- SrCaSb$_2$O$_2$Se$_3$ (Cm): DFT-PBEsol (remark: doubtful: the cell and its end members may not have kept one structure) ΔH$_{mix}$ relative to Ca$_2$Sb$_2$O$_2$Se$_3$ (C2/m) and Sr$_2$Sb$_2$O$_2$Se$_3$ (C2/m) 2.811 meV atom⁻¹